1. CdHgTe2 (space group #115), Te-site F, in the growth that favours it most: r2SCAN+rVV10 with HSE06 band edges (remark: further charges may be stable) E_form at the VBM (q = +1) 0.67 eV, E_form at the VBM (q = -1) 2.03 eV
2. alpha-TeO2 (space group P41212), O vacancy, in the growth that favours it most: r2SCAN with HSE06 band edges (remark: further charges may be stable) E_form at the VBM (q = +2) -2.64 eV, E_form at the VBM (q = +1) -0.68 eV, E_form at the VBM (q = 0) 1.09 eV